Calculated properties

Ba₂ScGaSnO₃ (space group P4/nmm) by r²SCAN -> net magnetic moment μ 0.00 μB per atom